First-principles data

- clean anatase TiO2(101), surface Ti atom (bonded to 5 O, and to O of the adsorbate; 0.7 Å below the adsorbate-free surface's top heavy atom) beside intact adsorbed iPrOH, coverage 0.86 × 10¹⁴ cm⁻²: HSE06 ΔSCF on r²SCAN+rVV10 geometries (remark: less sure for a transition metal in a compound) Ti 2p3/2 core-level shift with respect to the substrate line 0.03 eV